Simulation summary

iridium silicide Ir$_{2}$Si (R$\bar{3}$m), (11$\bar{2}$0) surface plane
functional: r2SCAN
surface formation energy: 1.52 J m⁻²

Nb$_{2}$IF$_{4}$ (411) surface (Im$\bar{3}$m)
functional: r2SCAN+rVV10
surface formation energy: 0.33 J m⁻²

Ti$_{3}$N$_{2}$S (0001) surface (P6$_{3}$/mmc)
functional: r2SCAN
surface formation energy: 1.31 J m⁻²

titanium ruthenium arsenide Ti$_{4}$Ru$_{7}$As$_{6}$ (Im$\bar{3}$m), (110) surface plane
functional: r2SCAN
surface formation energy: 1.67 J m⁻²

intermetallic ScTi$_{2}$Mo$_{2}$Tc$_{2}$ (02$\bar{2}$1) surface (R$\bar{3}$m)
functional: r2SCAN
surface formation energy: 2.59 J m⁻²

CdZnPBr (011) surface (Pna2$_{1}$)
functional: r2SCAN+rVV10
surface formation energy: 0.43 J m⁻²

nickel aluminum titanium oxide NiAl$_{6}$TiO$_{12}$ (R3c), (0001) surface plane
functional: r2SCAN
remark: may be polar
surface formation energy: 1.84 J m⁻²

Ba4Sr2C9 (C2/m), (13-1) surface
functional: r2SCAN+rVV10
surface formation energy: 0.70 J m⁻²

MgO (magnesium monoxide) (P6$_{3}$/mmc), (20$\bar{2}$1) surface plane
functional: r2SCAN
remark: may be polar
surface formation energy: 1.82 J m⁻²
experiment: MgO (Fm-3m): mean surface energy 1.2 J/m² (approximate experimental value)

rutile plumbic oxide (110) surface
functional: r2SCAN+rVV10
surface formation energy: 1.01 J m⁻²

intermetallic Ba$_{2}$Pd$_{9}$Hg (11$\bar{2}$0) surface (P$\bar{6}$m2)
functional: r2SCAN+rVV10
surface formation energy: 1.39 J m⁻²

calcium tin telluride CaSnTe$_{2}$ (P$\bar{3}$m1), (0001) surface plane
functional: r2SCAN+rVV10
surface formation energy: 0.40 J m⁻²

Ca$_{2}$VSbO$_{6}$ (140) surface (Cmc2$_{1}$)
functional: r2SCAN
surface formation energy: 0.54 J m⁻²

intermetallic TiW$_{3}$ (001) surface (Immm)
functional: r2SCAN
surface formation energy: 3.18 J m⁻²

strontium calcium tin telluride SrCa$_{2}$SnTe$_{4}$ (Fmm2), (111) surface plane
functional: r2SCAN
surface formation energy: 0.43 J m⁻²

actinium rhodium silicide AcRhSi$_{3}$ (C2/m), (10$\bar{2}$) surface plane
functional: r2SCAN
surface formation energy: 1.13 J m⁻²

zinc palladium oxide Zn$_{4}$PdO$_{6}$ (C2/m), (110) surface plane
functional: r2SCAN
surface formation energy: 0.77 J m⁻²

Ca3Cu4Zn4 (I-43m), (111) surface
functional: r2SCAN
surface formation energy: 1.09 J m⁻²

palladium iridium telluride Pd$_{3}$IrTe$_{4}$ (P$\bar{3}$m1), (01$\bar{1}$4) surface plane
functional: r2SCAN
surface formation energy: 0.42 J m⁻²

LHO pyrochlore (331) surface
functional: r2SCAN
surface formation energy: 1.32 J m⁻²

intermetallic TiNbTc (110) surface (I4mm)
functional: r2SCAN
surface formation energy: 2.45 J m⁻²

wurtzite beryllium monosulfide (10$\bar{1}$0) surface
functional: r2SCAN+rVV10
surface formation energy: 0.79 J m⁻²

CuGaBPO$_{6}$ (021) surface (Cc)
functional: r2SCAN
surface formation energy: 0.68 J m⁻²

ordered In$_{1.5}$Ga$_{0.5}$O$_{3}$ (111) surface (Ia$\bar{3}$)
functional: r2SCAN+rVV10
surface formation energy: 1.16 J m⁻²